When Ca2ZrPt3Ge4 (space group P-4m2) is calculated with MACE-MPA-0 (machine-learned potential), the elastic stiffness coefficient c44 is 30.95 GPa and the Hill-averaged Poisson ratio is 0.375.
When a neutral Sn-on-Ge antisite in SnGeTe2 (space group Fdd2) (32-atom cell, from the pure elements) is calculated with r2SCAN+rVV10 (remark: doubtful: it includes the strain energy of another functional's geometry), the formation energy E_f is -0.51 eV.